| Crystal | System | Theory | Remark | Average ICOHP of the intact Cu–Cu back bonds before surface modification, for a lifted surface Cu that binds 3 added S [eV] | Mean ICOHP of unbroken backbonds to Cu after surface modification (lifted surface Cu bound to 3 of the added S atoms) [eV] |
|---|---|---|---|---|---|
| initially bare Cu(110), after adsorbing 11.2 S per nm² | 0.72 nm² cell | r2SCAN+rVV10 | a rebuilt layer, which a real surface needn't reach; from a provisional projection | -0.90 | -0.44 |